DFT (PBEsol) predicts that In4As3Sb [P-4m2] has an elastic constant C44 of 32.14 GPa, a Poisson's ratio (Hill average) of 0.301, a Vickers hardness (empirical estimate) of 3.676 GPa, a longitudinal speed of sound in a polycrystal of 3.889 km/s, a transverse speed of sound in a polycrystal of 2.074 km/s and an elastic Debye temperature of 223.1 K.
BLYP predicts that IrHf [#123] has an elastic constant C44 of 50.54 GPa.